First-principles data

With SG4, we obtain for the (100) surface plane of Ga3 Sr2 (No. 43) (7.8 Å thick film) (remark: doubtful: it includes the strain energy of another functional's geometry) a surface energy of 0.75 J/m². With r²SCAN, we obtain for Ag1 Hg2 In1 S4 (No. 121) an energy of formation of -0.39 eV per atom.